Computed values

## bare W(110) surface, reaction Mo(cht)(CO)3 → C10H7MoO3* + H* (by C-H scission; Mo(cht)(CO)3 = tricarbonyl(cycloheptatriene)molybdenum) at a full inhibitor layer of 3-hexyne (bound by hexyne → C6H9* + ½ H2; 3.4 per nm²), less one molecule per cell,, surface cell area 1.48 nm²
r2SCAN+rVV10 results
remark: other bonds change too
reacting C-H distance at the transition state: 1.41 Å
reacting H-W distance at the transition state: 1.89 Å
reacting C-W distance at the transition state: 3.08 Å

## bare Ru(0001) surface, reaction Ru(cymene)(chd) → C16H21Ru* + H* (by C-H scission; Ru(cymene)(chd) = (1,3-cyclohexadiene)(p-cymene)ruthenium) at a full inhibitor layer of bis(dimethylamino)dimethylsilane (bound by SiMe2(NMe2)2 → SiC6H17N2* + ½ H2; 1.9 per nm²), less one molecule per cell,, surface cell area 1.57 nm²
r2SCAN+rVV10 results
reacting C-H distance at the transition state: 1.49 Å
reacting H-Ru distance at the transition state: 1.72 Å
reacting C-Ru distance at the transition state: 2.15 Å